Calculated properties

We ran DD-PBE0 on HSE06 geometries on the N_i defect in beta-Si3N4 (+2 charge state, S = 1/2, symmetry close to Cs) and found that its total spin population on the N atoms is 0.93 electrons and its total spin population on the Si atoms is 0.07 electrons. When individual Au atom on a free-standing 1H-WSe2 membrane with a defect cut from its upper face by removing one W and three Se atoms bonded to it is calculated with rev-vdW-DF2 on r2SCAN+rVV10 geometries (remark: not checked against measurements; leaving the opening costs more), the ΔE‡ for downward passage through the sheet, relative to the landing site on the upper face is 0.25 eV, the through-sheet diffusion barrier from below, starting at the landing site is 0.12 eV and the penetration barrier through the sheet from the most stable site is 0.32 eV.